Computed values

According to r2SCAN+SOC, the (010) surface of PtPdIn (C2/m) (6.2 Å film) has a D(E) averaged from about 0.2 eV below to about 0.2 eV above E$_F$ of 0.493 states/eV per atom. At the DFT-r2SCAN level, a (100)-oriented film of BaRuZnP (around 8 Å in thickness, indices relative to the ordered structure's axes, outermost Ru exchanged for Fe) shows a D(E) averaged from about 0.2 eV below to about 0.2 eV above E$_F$ of 0.467 states/eV per atom, a near-E$_F$ spin polarization of -15.39 % and a maximum atom-resolved spin moment of 2.128 μB. According to vdW-DF2, cubic NiCuAl$_2$ (Fm$\bar{3}$m) has a D(E) averaged from about 0.2 eV below to about 0.2 eV above E$_F$ of 0.218 states/eV per atom and an average Fermi velocity of 10.85 10⁵ m/s. At the DFT-r2SCAN level, the (010) surface of monoclinic La$_6$Te$_3$SeS$_2$ (C2/m) (6.4 Å slab) shows a D(E) averaged from about 0.2 eV below to about 0.2 eV above E$_F$ of 0.633 states/eV per atom. At the r2SCAN+D3(BJ) level, an atomically thin sheet of monoclinic TaWO$_4$ (Cm) (2-layer-thick film) shows a D(E) averaged from about 0.2 eV below to about 0.2 eV above E$_F$ of 0.325 states/eV per atom. According to r2SCAN+SOC, rhombohedral Ca$_4$Zn$_3$Sn (R$\bar{3}$m) has a D(E) averaged from about 0.2 eV below to about 0.2 eV above E$_F$ of 0.631 states/eV per atom. According to DFT-PBEsol, tetragonal YTi$_2$Al$_4$ (I4/mmm) has a D(E) averaged from about 0.2 eV below to about 0.2 eV above E$_F$ of 1.030 states/eV per atom, an isotropic shear modulus μ (Hill approximation) of 65.45 GPa, a Young's modulus (Voigt–Reuss–Hill average) of 161.3 GPa, a c$_{11}$ of 172.7 GPa, a c$_{12}$ of 79.89 GPa and a c$_{13}$ of 62.34 GPa. At the DFT-PBEsol level, the (100) surface of tetragonal BaPtIn$_3$ (P4/nmm) (7.2 Å slab) shows a D(E) averaged from about 0.2 eV below to about 0.2 eV above E$_F$ of 0.683 states/eV per atom. According to vdW-DF2, the (10$\bar{1}$0) surface of hexagonal Zr$_6$SiSb$_2$ (P$\bar{6}$2m) (6.5 Å slab) has a D(E) averaged from about 0.2 eV below to about 0.2 eV above E$_F$ of 1.093 states/eV per atom. At the HISS level, the (100) surface of tetragonal Sr$_2$Pd (I4/mcm) (14.9 Å slab) (remark: doubtful) shows a D(E) averaged from about 0.2 eV below to about 0.2 eV above E$_F$ of 0.358 states/eV per atom. According to BLYP, a (010)-oriented film of Pd$_6$AuZn$_2$ (~11 Å thick ({001} of the parent tetragonal lattice)) (remark: doubtful) has a D(E) averaged from about 0.2 eV below to about 0.2 eV above E$_F$ of 0.536 states/eV per atom. At the MS-PBEl level, YTi2Rh3 (P4/mmm) shows a D(E) averaged from about 0.2 eV below to about 0.2 eV above E$_F$ of 0.595 states/eV per atom. According to DFT-r2SCAN, ScGa (Cmcm) has a D(E) averaged from about 0.2 eV below to about 0.2 eV above E$_F$ of 0.769 states/eV per atom and an average Fermi velocity of 3.233 10⁵ m/s. At the DFT-r2SCAN level, the (100) surface of tetragonal BaCuAlSi$_2$ (I$\bar{4}$m2) (6.5 Å slab) (remark: doubtful: the average over energy may be far from the value at the Fermi level itself, and can even change the other way) shows a D(E) averaged from about 0.2 eV below to about 0.2 eV above E$_F$ of 0.404 states/eV per atom. According to r2SCAN+SOC, the (110) surface of tetragonal CdSnBi$_2$ (I$\bar{4}$2d) (7.1 Å slab) has a D(E) averaged from about 0.2 eV below to about 0.2 eV above E$_F$ of 0.213 states/eV per atom. According to DFT-HSE06, monoclinic NiAuZn$_3$ (P2$_1$/m) has a D(E) averaged from about 0.2 eV below to about 0.2 eV above E$_F$ of 0.214 states/eV per atom.